Simulation summary

TiCo5Al4 (P4/mmm), +1% uniaxial strain along [110] / PBEsol / density of states within about 0.2 eV of the Fermi energy: 0.541 states/eV per atom / near-E_F spin polarization: 9.77 % / largest local magnetic moment (spin contribution): 0.245 Bohr magnetons / strain energy: 0.901 meV atom⁻¹ / longitudinal stress in uniaxial tension (+) or compression (−): 2.958 GPa
Co₅Al₄ (#139), (001) biaxial strain, ε = -1.5% / PBEsol+DMFT / max. long-lived d moment (PM state): 0.372 Bohr magnetons / largest unscreened (instantaneous) d-shell local moment: 1.420 Bohr magnetons / quasiparticle mass enhancement: 1.663
ScIn₃S₆ (#148) / r2SCAN / electron band mass: 0.19 m₀
Ba6MoWO12 (R-3), -2% biaxial strain in the (10-10) plane / PET-MAD-S 1.6 (machine-learned potential) / volume per atom: 18.0 A^3/atom
TiSHCl (#160), (0001) biaxial strain, ε = -1.6% / TM / harmonic mean of the directional hole effective masses: 0.987 m₀
Fe₅Pt₄Ni₄ (#87) / PBEsol / volume per atom: 12.4 A^3/atom
C34H20F4O2 (P-1) / rev-vdW-DF2 (remark: doubtful: the result may have an error that comes from the set-up or the analysis) / electron band mass: 2.66 m₀
InGe (#216) / PBEsol (remark: without LO-TO splitting) / highest Γ-point phonon frequency: 171 cm⁻¹